Calculated properties

| compound | symmetry | case | functional | d_min(Br-Ni) [Å] | d_min(Br-Si) [Å] | Br–vacancy distance (vacancy on the nearest ideal Si site) [Å] |
|---|---|---|---|---|---|---|
| NiSi | Pnma | interstitial Br, most stable site, Br takes a site of Si and pushes that atom out, Br next to 6 Ni and 3 Si, one Si atom moved from its own site to a site of Ni, host Ni displaced off the lattice sites | DFT-r2SCAN | 2.41 | 2.70 | 0.12 |